First-principles data

DD-PBE0 on HSE06 geometries predicts that Tc at the Ga position in alpha-gallium mononitride (charge +1, spin 1/2, about Cs symmetry, nucleus: Ga with 4 N at 1.92 to 2.01 Å, 3.12 Å from the atom with the most spin) (remark: the isotropic part lacks core polarization) has an isotropic ⁶⁹Ga hyperfine coupling a of 86.8 MHz and an axial ⁶⁹Ga hyperfine coupling b (A∥ = a + 2b) of 6.55 MHz.
PBEsol on HSE06 geometries gives the complex formed by F at the O position and Li at the Ga position in monoclinic gallium sesquioxide (charge +2, spin 3/2, on the Ga site with 4 O at a mean 1.84 Å and the O site with 4 Ga at a mean 2.01 Å, about Cs symmetry, nucleus: Ga with 6 O at 1.93 to 2.06 Å, 2.02 Å from the atom with the most spin, mean of 2 alike) (remark: the ground state is unsure; the isotropic part lacks core polarization) an isotropic ⁶⁹Ga hyperfine coupling a of -24.3 MHz and an axial ⁶⁹Ga hyperfine coupling b (A∥ = a + 2b) of -0.23 MHz.